| Crystal | Space group | System | Functional | Remark | Result |
|---|---|---|---|---|---|
| WAlC2 | P3m1 | Si substituting for C (next to 1 Al and 3 W), 1 in 18 | PBEsol | - | density of electronic states g(E) within roughly 0.4 eV on either side of the Fermi level 0.332 states/eV per atom |
| AlTa2W5 | Pm | - | r²SCAN | - | density of electronic states g(E) within roughly 0.4 eV on either side of the Fermi level 0.580 states/eV per atom; Hill-averaged shear modulus GH 106.8 GPa; Young's modulus E in the Hill approximation 281.6 GPa; Poisson's ratio νH in the Hill approximation 0.319; longitudinal wave speed cL in a polycrystal 4.903 km/s; polycrystalline shear wave velocity 2.529 km/s |
| AgInSe2 | R-3m | Sc substituting for Ag, 1 in 7 | r²SCAN | - | density of electronic states g(E) within roughly 0.4 eV on either side of the Fermi level 0.154 states/eV per atom |
| CHfNbS | P-6m2, hexagonal | Ti at the Nb position, sublattice concentration 1/8 | rev-vdW-DF2 | - | density of electronic states g(E) within roughly 0.4 eV on either side of the Fermi level 0.344 states/eV per atom |
| YNi4Ga6 | P-6m2 | neutral Ni vacancy (8-fold site), 33-atom cell | r2SCAN+rVV10 | - | density of electronic states g(E) within roughly 0.4 eV on either side of the Fermi level 0.369 states/eV per atom |
| AsBa4Sb3Y4 | Amm2, orthorhombic | - | PBEsol | - | density of electronic states g(E) within roughly 0.4 eV on either side of the Fermi level 1.137 states/eV per atom; enthalpy of mixing ΔH_mix from the I4/mmm end members BaYAs and BaYSb 8.266 meV/atom |
| Cr3N2 | R-3c | neutral N vacancy, 40-atom cell | HSE06 | doubtful: the average over energy may be far from the value at the Fermi level itself, and can even change the other way | density of electronic states g(E) within roughly 0.4 eV on either side of the Fermi level 0.626 states/eV per atom |
| LaCuAuGe2 | I-4m2 | neutral La interstitial, 25-atom cell | HSE06 | - | density of electronic states g(E) within roughly 0.4 eV on either side of the Fermi level 0.247 states/eV per atom |
| C4Hf2Nb3Ti3 | P3m1, trigonal | - | r2SCAN+SOC | - | density of electronic states g(E) within roughly 0.4 eV on either side of the Fermi level 0.631 states/eV per atom |
| C6Si3Ta2Ti | P3m1, trigonal | B at the C position (site 5 of 6), sublattice concentration 1/18 | r2SCAN+D3(BJ)-ATM | - | density of electronic states g(E) within roughly 0.4 eV on either side of the Fermi level 0.288 states/eV per atom |
| NbW3S7Se | P3m1 | - | GFN1-xTB (tight binding) | - | density of electronic states g(E) within roughly 0.4 eV on either side of the Fermi level 0.340 states/eV per atom |
| Rb6AsBi | P-6m2 | - | optB88-vdW | - | density of electronic states g(E) within roughly 0.4 eV on either side of the Fermi level 0.877 states/eV per atom |
| Ag2PtY | I4/mmm, tetragonal | Mg at the Ag position, sublattice concentration 1/18 | HSE06 | - | density of electronic states g(E) within roughly 0.4 eV on either side of the Fermi level 0.258 states/eV per atom |
| AuPd14Zr | P4/mmm, tetragonal | neutral C interstitial defect, 32-atom host supercell | GAM | - | density of electronic states g(E) within roughly 0.4 eV on either side of the Fermi level 0.943 states/eV per atom |
| S4Se2Ti3 | P3m1, trigonal | neutral vacancy on the S sublattice (site 1 of 4), 36-atom host supercell | r2SCAN+D3(BJ) | - | density of electronic states g(E) within roughly 0.4 eV on either side of the Fermi level 0.435 states/eV per atom |
| CoIrLa | Imma, orthorhombic | Pt at the Co position, with 8.33% platinum | r²SCAN | - | density of electronic states g(E) within roughly 0.4 eV on either side of the Fermi level 1.010 states/eV per atom |